When a neutral Ge-site vacancy in Zr3Ti3Ge2Si (space group P31m) (simulation box of 27 atoms) is calculated with r2SCAN+D3(BJ)-ATM, the near-Fermi-level density of states (DOS, window half-width ≈ 0.4 eV) is 0.661 states/eV per atom.

We ran PBEsol on Pt at the Nb position in WC-type NbN (1/18 substitution) and found that its near-Fermi-level density of states (DOS, window half-width ≈ 0.4 eV) is 0.161 states/eV per atom.

We ran TASK on Ru2Co7Cu7 (space group P3m1) and found that its near-Fermi-level density of states (DOS, window half-width ≈ 0.4 eV) is 0.645 states/eV per atom, its spin polarization near E_F is -42.82 % and its highest spin moment of any atom is 1.987 μ_B.

When neutral antisite Pd on the S sublattice in coldwellite (Pd3Ag2S) (simulation box of 24 atoms) is calculated with r²SCAN, the near-Fermi-level density of states (DOS, window half-width ≈ 0.4 eV) is 0.409 states/eV per atom.

We ran r²SCAN on a neutral He interstitial defect in LaAg2O4 (space group I4_1/a) (simulation box of 28 atoms) and found that its near-Fermi-level density of states (DOS, window half-width ≈ 0.4 eV) is 0.442 states/eV per atom.

We ran r2SCAN-L on Au at the Cu position (6-fold site) in Ni4Cu3In3 (space group P-3m1) (1/9 substitution) and found that its near-Fermi-level density of states (DOS, window half-width ≈ 0.4 eV) is 0.580 states/eV per atom.

We ran r²SCAN on Ge at the In position in TiCu9In2 (space group R-3m) (1/8 substitution) and found that its near-Fermi-level density of states (DOS, window half-width ≈ 0.4 eV) is 0.491 states/eV per atom.

When a neutral N interstitial defect in Pd5CdP (space group P4/mmm) (simulation box of 28 atoms) is calculated with HSE06, the near-Fermi-level density of states (DOS, window half-width ≈ 0.4 eV) is 0.243 states/eV per atom.